Na3CrO4 [Pnma]
functional: r²SCAN+U
remark: the magnetic order is undecided
largest atomic moment: 0.79 μB
magnetisation: 0.10 T